DFT results

Calculations on In2GaAlO6 in Cm, no. 8 with DFT (r2SCAN) yield a shortest distance from O to its first shell of neighbours of 1.770 Å and a longest distance from O to its first shell of neighbours of 2.181 Å. With hybrid DFT (HSE06), we obtain for LiNb13O33 in C2/m, no. 12 (+1.5% shear strain between [100] and [010]) a shortest distance from O to its first shell of neighbours of 1.747 Å and a longest distance from O to its first shell of neighbours of 2.236 Å. Calculations on molybdenum oxydibromide (MoOBr2) in C2/m, no. 12 with r²SCAN+rVV10 yield a shortest distance from O to its first shell of neighbours of 1.883 Å and a longest distance from O to its first shell of neighbours of 1.883 Å. Calculations on AuSb3O6 in P2/m, no. 10 with DFT-PBEsol yield a shortest distance from O to its first shell of neighbours of 1.996 Å and a longest distance from O to its first shell of neighbours of 2.371 Å. With DFT (r2SCAN), we obtain for HfTi3O8 in Cm a shortest distance from O to its first shell of neighbours of 1.898 Å and a longest distance from O to its first shell of neighbours of 2.131 Å. Calculations on α-O in C2/m with rVV10 yield a shortest distance from O to its first shell of neighbours of 1.228 Å and a longest distance from O to its first shell of neighbours of 1.228 Å. Calculations on SeO2 in Pmc21 with HSE06+D3 (remark: doubtful: two programs disagree under rev-vdW-DF2) yield a shortest distance from O to its first shell of neighbours of 1.617 Å. Calculations on scheelite-type samarium arsenate with DFT-PBEsol (remark: doubtful) yield a shortest distance from O to its first shell of neighbours of 1.709 Å and a longest distance from O to its first shell of neighbours of 1.709 Å. Calculations on Mg4La4N4SO3 in Cm, no. 8 with hybrid DFT (HSE06) yield a shortest distance from O to its first shell of neighbours of 1.944 Å and a longest distance from O to its first shell of neighbours of 2.362 Å. With HSE06+D3, we obtain for As2SO2 in C2, no. 5 a shortest distance from O to its first shell of neighbours of 1.794 Å and a longest distance from O to its first shell of neighbours of 1.806 Å. Calculations on SrTi3O7 in P21/m, no. 11 with DFT (r2SCAN) yield a shortest distance from O to its first shell of neighbours of 1.772 Å and a longest distance from O to its first shell of neighbours of 2.334 Å. Calculations on AsOFCl2 in P21/c, no. 14 with r²SCAN+D3(BJ) yield a shortest distance from O to its first shell of neighbours of 1.618 Å and a longest distance from O to its first shell of neighbours of 1.618 Å. With DFT (r2SCAN), we obtain for Te2SeSO8 in Cm, no. 8 a shortest distance from O to its first shell of neighbours of 1.515 Å and a longest distance from O to its first shell of neighbours of 2.057 Å. With HSE06+D3, we obtain for C2H8MgN2O4S2 in P21/c, no. 14 a shortest distance from O to its first shell of neighbours of 0.974 Å and a longest distance from O to its first shell of neighbours of 0.981 Å. Calculations on CuNbO3 in P21/c with DFT (r2SCAN) yield a shortest distance from O to its first shell of neighbours of 1.887 Å and a longest distance from O to its first shell of neighbours of 2.184 Å. Calculations on K6Fe2O5 in Cm, no. 8 with hybrid DFT (HSE06) yield a shortest distance from O to its first shell of neighbours of 1.849 Å and a longest distance from O to its first shell of neighbours of 1.888 Å. Calculations on B2S2O9 in C2, no. 5 with HSE06+D3 yield a shortest distance from O to its first shell of neighbours of 1.375 Å and a longest distance from O to its first shell of neighbours of 1.508 Å. Calculations on Sr2ZrIrO6 in C2/m, no. 12 with DFT (r2SCAN) yield a shortest distance from O to its first shell of neighbours of 1.992 Å and a longest distance from O to its first shell of neighbours of 2.070 Å. With DFT (r2SCAN), we obtain for Cd2Ge3O8 in C2/m, no. 12 a shortest distance from O to its first shell of neighbours of 1.863 Å and a longest distance from O to its first shell of neighbours of 2.018 Å. Calculations on Ag5BiO5 in C2/m, no. 12 with DFT (r2SCAN) yield a shortest distance from O to its first shell of neighbours of 2.112 Å and a longest distance from O to its first shell of neighbours of 2.415 Å. Calculations on SrCaTeO5 in Cm, no. 8 with DFT-PBEsol yield a shortest distance from O to its first shell of neighbours of 1.894 Å and a longest distance from O to its first shell of neighbours of 2.051 Å. With r²SCAN+D3(BJ), we obtain for zirconium molybdate (ZrMo2O8) in C2/m, no. 12 a shortest distance from O to its first shell of neighbours of 1.717 Å and a longest distance from O to its first shell of neighbours of 1.795 Å. With DFT (r2SCAN), we obtain for monoclinic CaGe2O5 a shortest distance from O to its first shell of neighbours of 1.755 Å and a longest distance from O to its first shell of neighbours of 1.946 Å. Calculations on Li2CoCrO4 in C2/m, no. 12 with DFT-PBEsol yield a shortest distance from O to its first shell of neighbours of 1.922 Å and a longest distance from O to its first shell of neighbours of 2.148 Å. With hybrid DFT (HSE06), we obtain for R-niobium pentoxide a shortest distance from O to its first shell of neighbours of 1.761 Å and a longest distance from O to its first shell of neighbours of 2.187 Å. With r²SCAN+D3(BJ), we obtain for C4H10N12O8 in C2/c, no. 15 a shortest distance from O to its first shell of neighbours of 0.979 Å and a longest distance from O to its first shell of neighbours of 1.462 Å. Calculations on La2TaNbO8 in C2, no. 5 with hybrid DFT (HSE06) yield a shortest distance from O to its first shell of neighbours of 1.838 Å and a longest distance from O to its first shell of neighbours of 1.931 Å. With DFT (r2SCAN), we obtain for SiGe5O12 in Cm, no. 8 a shortest distance from O to its first shell of neighbours of 1.609 Å and a longest distance from O to its first shell of neighbours of 1.760 Å. Calculations on tetragonal tungsten trioxide in P4/ncc, no. 130 with DFT-PBEsol yield a shortest distance from O to its first shell of neighbours of 1.772 Å and a longest distance from O to its first shell of neighbours of 1.901 Å. With DFT (r2SCAN), we obtain for Ba2IrO6 in Fm-3m (+4.5% biaxial strain in the (110) plane) (remark: doubtful) a shortest distance from O to its first shell of neighbours of 1.861 Å and a longest distance from O to its first shell of neighbours of 1.882 Å. With DFT-PBEsol, we obtain for SnSi3O8 in C2, no. 5 a shortest distance from O to its first shell of neighbours of 1.618 Å and a longest distance from O to its first shell of neighbours of 1.635 Å. With HSE06+D3, we obtain for CH6N4O4 in P21/c, no. 14 a shortest distance from O to its first shell of neighbours of 1.249 Å and a longest distance from O to its first shell of neighbours of 1.255 Å.